Computed values

MnBaSO (P21/m) by hybrid DFT (HSE06) => computed Eg 3.1 eV
Mg2Zn2S3Te (P3m1) by hybrid DFT (HSE06) => computed Eg 1.1 eV
Ag4PdSr (P-6m2) by HSE12s => computed Eg 0.0 eV
CoPdNiCs2S4 (C2/m) by hybrid DFT (HSE06) => computed Eg 2.3 eV
Na2RbSbO4 (I-42m) by r²SCAN+D3(BJ) => computed Eg 3.4 eV
4H-ZnS, P = 5 GPa by vdW-DF2 => computed Eg 1.9 eV [experiment: ZnS (4H, P63mc) at ambient pressure: band gap 3.85 eV]
As3Se2 (R-3m) by DFT-PBEsol => computed Eg 0.0 eV [experiment: As3Se2 (amorphous): optical gap 1.85 eV (film, unimplanted, optical absorption)]
CrMo2S2Se4 (P3m1) by optB88-vdW (remark: not the ground state; doubtful) => computed Eg 0.0 eV